{"compound": "(0001)-oriented CuZnSe2 surface", "space_group": "R3m, rhombohedral", "system": "sites: 1", "method": "RPA, on RPBE's structures", "hydrogen adsorption energy in the random phase approximation [eV]": -1.06}
{"compound": "Ca47Sc2Al17", "space_group": "P1, triclinic", "method": "r2SCAN meta-GGA", "crystal density [g/cm3]": 1.89, "energy relative to competing phases [meV/atom]": 38, "cohesive energy [eV atom⁻¹]": 2.68, "Fermi-level density of states [per eV per atom]": 0.41}